{"formula": "cubic GaAs", "case": "vacancy-oxygen pair (VGa–OAs), charge 0, spin 1, about Cs symmetry, nucleus: As with 3 Ga at 2.44 to 2.46 Å, with the most spin, mean of 2 alike", "xc": "DD-PBE0 on HSE06 geometries", "remark": "the isotropic part lacks core polarization", "isotropic ⁷⁵As hyperfine coupling a [MHz]": 165, "axial ⁷⁵As hyperfine coupling b (A∥ = a + 2b) [MHz]": 55.5}